DFT results

Formula, Symmetry, System, Method, Remark, log₁₀[D(100 °C)/(m² s⁻¹)], log₁₀[D(400 °C)/(m² s⁻¹)], log₁₀[D(800 °C)/(m² s⁻¹)], Arrhenius activation energy Ea of diffusion at 400 °C [eV], Base-10 logarithm of the Arrhenius prefactor for diffusion in m²/s at 400 °C
nickel disilicide (NiSi2), #225, "He hopping between interstitial positions, on the way He takes a site of Si and pushes that atom out", PBEsol + harmonic transition-state theory on rescaled r2SCAN geometries and vibrations, not checked against measurements; a lower path may have been missed, -48.6, -29.3, -20.3, 3.22, -5.2